Computed values

- BaTeCl in C2/m, monoclinic: SevenNet-l3i5 (machine-learned potential) (remark: doubtful: it relaxed to a cell whose proportions differ from the given one's by over 8%; without LO-TO splitting) highest zone-center phonon frequency 192 cm⁻¹
- Sb₄Se₃ in R3̄m, rhombohedral, (0001) plane strained biaxially by -3%: rev-vdW-DF2 volume 27.7 Å³ per atom
- CuRbGe₂ in P4₂/mmc, tetragonal: AM05 calculated smallest direct gap 0.584 eV
- Cu₂Ni₅Cr in I4/mmm, tetragonal: BEEF-vdW net magnetic moment 0.23 μB per atom
- Al₄Cu₂Rh in Cmmm, orthorhombic: AM05 density of states within about 0.2 eV of the Fermi level 0.251 states/eV per atom
- ScSmSi in I4/mmm, tetragonal: WC calculated band gap 0.00 eV
- MoO₃ in Cc, monoclinic: r²SCAN (remark: doubtful: two programs disagree under PBEsol) calculated band gap 2.50 eV [lab value: MoO3 (Pnma): optical gap = 3.05 eV (direct edge, optical spectra)]
- palmierite-type Nb₂Ba₃O₈, +1% biaxial strain parallel to (0001), zero out-of-plane strain: PET-OMat-S+D3(BJ) (machine-learned potential) energy relative to the unstrained cell 1.423 meV/atom, mean in-plane stress, positive in tension 1.254 GPa